{"compound": "KB3S5", "space_group": "P1", "system": "+2.4% uniaxial strain along [010], other dimensions held", "method": "HSE", "softest optical mode frequency at q = 0 (negative if unstable) [cm^-1]": 59.10}
{"compound": "CrMn2Pt", "space_group": "P4/mmm", "method": "GGA-PBEsol", "remark": "doubtful", "single-crystal elastic constant C12 [GPa]": 122.4, "single-crystal elastic constant C13 [GPa]": 127.5, "single-crystal elastic constant C33 [GPa]": 329.1, "single-crystal elastic constant C44 [GPa]": 181.6, "largest atomic spin magnetic moment [μ_B]": 2.059, "Hill-averaged Poisson ratio": 0.201}